SrCdO2 (space group No. 166) was studied in SevenNet-l3i5 (machine-learned potential) (remark: without LO-TO splitting), where its highest zone-center phonon frequency equals 411 cm⁻¹. Within G0W0+BSE, cubic Ba$_{2}$GaVO$_{6}$ (space group Fm$\bar{3}$m) is found to have a binding energy of the lowest direct exciton of 0.779 eV. tetragonal SrPd$_{2}$As$_{2}$ (space group I4/mmm) was studied in SCAN, where its density of states within about 0.2 eV of the Fermi level equals 0.379 states/eV per atom. Within r2SCAN, Mn2ZnGaGe2 (space group Cmcm) (remark: doubtful) is found to have an energy of mixing from MnGaGe and MnZnGe in the I4/mmm structure of 5.064 meV/atom. Within HSE06, Zr4Ti4SiGe3 (space group I4mm) is found to have a volume of 18 Å³ per atom. Within r2SCAN+D3(BJ), trigonal W$_{4}$S$_{3}$Se$_{5}$ (space group P3m1) (-1.2% equibiaxial strain in (0001)) is found to have a lattice constant a of 3.208 Å, a lattice constant c of 25.78 Å, a density of 8.864 g/cm³, a mean distance to the nearest neighbour of 2.461 Å, a shortest distance from Se to its first shell of neighbours of 2.512 Å and a longest distance from Se to its first shell of neighbours of 2.518 Å. Within r2SCAN+D3(BJ), Sb8Te5S7 (space group Pm) is found to have a volume of 29 Å³ per atom. Within HSE12s, rhombohedral HfTiNbSe$_{6}$ (space group R3) is found to have a calculated band gap of 0.0 eV.